* C10H6F2N4 (P-1): HSE06 hybrid DFT theoretical direct band gap 2.39 eV, theoretical band gap including spin-orbit coupling 2.35 eV
* Ga2Ti5N3 (R-3m): r2SCAN meta-GGA modulus of elasticity in shear 122 GPa, elastic modulus 301 GPa, transverse contraction ratio 0.23, crystallographic density Dx 5.72 g cm⁻³, bulk modulus −V(∂P/∂V) 184 GPa, universal anisotropy index (5G_V/GR + KV/KR − 6) 0.09
* intermetallic CrNiAl2 (P4/mmm): r2SCAN meta-GGA elastic constant C11 261 GPa, elastic constant C12 9.7 GPa, elastic constant C13 110 GPa, elastic constant C33 141 GPa, elastic constant C44 141 GPa, elastic constant C66 70.8 GPa
* Ba2NiAuN (P4/mmm): r2SCAN meta-GGA 400–700 nm absorption cross section per volume of a sphere in water in the small-particle limit 28 μm²/μm³, 700–1350 nm absorption cross section per volume of a sphere in water in the small-particle limit 12 μm²/μm³
* BaLa2Ag2In2 (R-3m): r2SCAN meta-GGA L* 78, CIE 1976 a* coordinate -1, CIELAB b* (+ yellow, − blue) 3, chroma in the CIE L*a*b* colour space 3
* Fe10O11F9 (P1): r2SCAN+U closest Fe–O contact distance 1.86 Å, closest Fe–F contact distance 2.03 Å
* PbMnIn4S8 (lead manganese indium sulfide) (R3m): r2SCAN meta-GGA In 5s-band center vs. EF (occupied states) -7.20 eV, per-atom electron population of the occupied In(5p) states 1.5, per-atom electron population of the occupied S(3p) states 4.7, S 3p-band center vs. EF (occupied states) -3.62 eV
* Sr9Sn3O2 (P-3m1): r2SCAN meta-GGA energy above the convex hull 49 meV/atom, cohesive energy Ec 3.58 eV per atom, crystallographic density Dx 4.57 g cm⁻³, formation energy per atom including spin-orbit coupling -1.325 eV per atom
* Nb4Ge2CN (P-3m1): r2SCAN meta-GGA per-atom electron population of the occupied Nb(4d) states 4.0, Nb 4d-band center vs. EF (occupied states) -3.41 eV, per-atom electron population of the occupied Ge(4s) states 1.3, Ge 4s-band center vs. EF (occupied states) -9.12 eV, per-atom electron population of the occupied Ge(4p) states 2.8, Ge 4p-band center vs. EF (occupied states) -3.24 eV
* Na2SrPuSe4 (sodium strontium plutonium selenide) (P2/m): r2SCAN+rVV10 electron effective mass for density of states calculations 3.7 mₑ, electron effective density of states (Nc) at 300 K 1.8e+20 cm⁻³, energy offset of the next same-spin conduction band 0.05 eV, hole mass 2.4 mₑ, hole DOS effective mass 5.0 mₑ, valence band effective density of states Nv at 300 K 2.8e+20 cm⁻³
* intermetallic La3Au2In9 (Immm): r2SCAN meta-GGA L* 82, CIE 1976 a* coordinate 1, CIELAB b* (+ yellow, − blue) 1, chroma in the CIE L*a*b* colour space 1
* La2AgGaTe5 (lanthanum silver gallium telluride) (Cmc21): HSE06 hybrid DFT theoretical electronic band gap 0.92 eV